compound	system	theory	remark	log10 of the net rate per site in s⁻¹ at 150 °C, for this reaction in the absence of competing ones	log10 of the net rate per site in s⁻¹ at 250 °C, for this reaction in the absence of competing ones	log10 of the net rate per site in s⁻¹ at 350 °C, for this reaction in the absence of competing ones
clean W(110) surface	reaction HfCp(NMe2)3 → C11H22HfN3* + H* (by C-H scission; HfCp(NMe2)3 = (cyclopentadienyl)tris(dimethylamido)hafnium) at a full inhibitor layer of methanethiol (bound by MeSH → CH3S* + ½ H2; 8.1 per nm²), 1.48 nm² periodic slab, gas held at 10 Pa	transition-state theory on rev-vdW-DF2//r²SCAN+rVV10	not checked against measurements; a product has no bond to the surface, and might desorb; with estimated vibrations	-41.1	-34.6	-30.2